Computed values

[DFT-r2SCAN] AgCu2Pt (P2/c), 2 + 2 superlattice: cell volume per atom = 14.1 Å³/atom
[rev-vdW-DF2] HfZrSn2S8 (P2/m), 1 + 1 superlattice: formation energy per atom = -1.05 eV/atom
[DFT-r2SCAN] B2CNiPtY (Cmmm), 2 + 2 superlattice: DOS within ~0.4 eV of E_F = 0.364 states/eV per atom
[DFT-PBEsol] Ca4Zn2Al (R-3m): DOS within ~0.4 eV of E_F = 0.671 states/eV per atom
[EAM (force field)] Al4Co2Ni3Pt3 (Pm), 1 + 1 superlattice (remark: doubtful: it relaxed to a cell whose proportions differ from the given one's by over 8%): cell volume per atom = 13.5 Å³/atom
[PET-OMat-S (machine-learned potential)] wurtzite-derived N3PZn2: formation energy per atom = -0.43 eV/atom
[PET-MAD-S 1.6 (machine-learned potential)] N2Sc3Y3Zn2 (R-3m), 1 + 1 superlattice: cell volume per atom = 19.0 Å³/atom
[DFT-r2SCAN] Ni2Si2Ti (I4/mmm): cell volume per atom = 12.7 Å³/atom
[DFT-r2SCAN] AsHfPRh2 (P3m1), 1 + 1 superlattice: computed electronic band gap = 0.00 eV
[DFT-HSE06] AsLa2PPd4Sb2 (P21/m), 2 + 2 superlattice: cell volume per atom = 20.7 Å³/atom
[r2SCAN+SOC] Sc3BiSbTe (P2/m), 1 + 1 superlattice (remark: doubtful: it includes the strain energy of another functional's geometry): formation energy per atom = -1.11 eV/atom
[DFT-HSE06] Al2PSbSi2 (Pc), 2 + 2 superlattice: cell volume per atom = 23.0 Å³/atom
[DFT-r2SCAN] ZrTiNi2Pd2 (Cmmm), 1 + 1 superlattice: cell volume per atom = 14.9 Å³/atom
[DFT (LDA)] Cr3Ge2Mo3 (R-3), 2 + 2 superlattice (remark: doubtful: it includes the strain energy of another functional's geometry): formation energy per atom = -0.10 eV/atom
[DFT-r2SCAN] zinc carbodiimide (ZnCN2) (R-3m): CBM effective mass = 0.67 m0
[PBEsol+DMFT] V5Ru (Cmmm): computed electronic band gap = 0.00 eV